transition-state theory on ωB97M-V//r²SCAN+rVV10 predicts that the reaction MoO2Br* + H2 → MoHO2* + HBr on amorphous HfO₂ with an OH density of 6.7 per nm², holding the product of O-H* + MoO₂Br₂ → O-MoO₂Br* + HBr (at a gas pressure of 10 Pa, in a 1.19 nm² simulation cell) (remark: not checked against measurements; one patch of a glass that a learned potential made) has a log10(r_net / s⁻¹) per site at 150 °C, competing reactions neglected of -13.8, a log10(r_net / s⁻¹) per site at 250 °C, competing reactions neglected of -10.7, a log10(r_net / s⁻¹) per site at 350 °C, competing reactions neglected of -8.7 and a log10(r_net / s⁻¹) per site at 450 °C, competing reactions neglected of -7.2.